amorphous SiO$_{2}$ with 4.1 OH/nm², reaction [C4H12NSi]* + Mo(C6H6)2 → [C4H12NSi]Mo(C6H6)* + C6H6 at a full inhibitor layer of bis(dimethylamino)dimethylsilane (bound by SiMe2(NMe2)2 + H* → SiC4H12N* + C2H7N; 2.1 per nm²), 1.45 nm² cell, gas at 10 Pa by transition-state theory on HSE06-D3(BJ)//r2SCAN+rVV10 (remark: not checked against measurements; a structure isn't fully relaxed; from a constrained structure, not a true saddle; one patch of a glass that a learned potential made; the slab has a lower form; with estimated vibrations) => log₁₀ of the net reaction rate per surface site (s⁻¹) at 150 °C, side reactions ignored -19.4, log₁₀ of the net reaction rate per surface site (s⁻¹) at 250 °C, side reactions ignored -15.1, log₁₀ of the net reaction rate per surface site (s⁻¹) at 350 °C, side reactions ignored -12.2